Calculated properties

compound & symmetry & case & functional & remark & result \\
\hline
Ca3Ag2Al9 & C2/m & neutral Ca vacancy (12-fold site), 28-atom cell & MS-PBEl & - & density of states within about 0.4 eV of the Fermi energy 0.275 states/eV per atom \\
intermetallic YAg₄Al₈ & C2/m, #12 & neutral Ag_Al defect (12-fold site), 26-atom cell & MS2 & - & density of states within about 0.4 eV of the Fermi energy 0.268 states/eV per atom \\
intermetallic PdNi₇ & P4/mmm, #123 & - & WC & - & density of states within about 0.4 eV of the Fermi energy 1.508 states/eV per atom; spin polarization near the Fermi level -62.36 %; largest atomic spin magnetic moment 0.692 Bohr magnetons \\
AuBe5-type UPt₅ & - & - & WC & - & density of states within about 0.4 eV of the Fermi energy 1.352 states/eV per atom; spin polarization near the Fermi level 45.48 %; largest atomic spin magnetic moment 0.716 Bohr magnetons \\
Ta₂WSe₂Te₄ & P3m1, #156 & neutral Ta_Te defect (site 3 of 4), 36-atom cell & DFT-HSE06 & doubtful: the cells may differ in a second way, such as a distortion that only some of them made, so their differences needn't come from the stated change & density of states within about 0.4 eV of the Fermi energy 0.321 states/eV per atom \\
intermetallic Au₅AgGa₂ & I4/mcm, #140 & - & WC & - & density of states within about 0.4 eV of the Fermi energy 0.258 states/eV per atom \\
Nb4Cr4CN3 & Amm2 & neutral O interstitial, 24-atom cell & DFT (LDA) & - & density of states within about 0.4 eV of the Fermi energy 0.390 states/eV per atom \\
Ca2Ag4ZnGa3 & P-4m2 & neutral Ag vacancy (site 3 of 3), 30-atom cell & DFT-HSE06 & - & density of states within about 0.4 eV of the Fermi energy 0.393 states/eV per atom \\
intermetallic BaSr₄Ca₄ & I4/mmm, #139 & - & DFT-PBEsol & - & density of states within about 0.4 eV of the Fermi energy 1.381 states/eV per atom \\
UAsS & I4/mmm, #139 & neutral V_S defect, 30-atom cell & DFT-HSE06 & doubtful: the cells may be in different spin or electronic states, so their differences needn't come from the stated change & density of states within about 0.4 eV of the Fermi energy 0.343 states/eV per atom; spin polarization near the Fermi level 43.51 %; net spin magnetic moment per cell 25.88 Bohr magnetons; largest atomic spin magnetic moment 2.413 Bohr magnetons \\
intermetallic Hf₄CuZn & P4/mcc, #124 & neutral Zn_Hf defect, 24-atom cell & BLYP & - & density of states within about 0.4 eV of the Fermi energy 1.030 states/eV per atom \\
intermetallic Pd₂Au₅Zn & Pbam, #55 & - & DFT-PBEsol & - & density of states within about 0.4 eV of the Fermi energy 0.286 states/eV per atom \\